Calculated properties

Within r2SCAN, Ni$_{3}$Co$_{2}$Te$_{8}$ in C2/m is found to have a Co–Te nearest-neighbor distance of 2.54 Å and a Ni–Te nearest-neighbor distance of 2.55 Å.
Rb$_{2}$BeSiTe$_{4}$ in Fddd was studied in r2SCAN+rVV10, where its cell volume per atom equals 36.0 Å3/atom.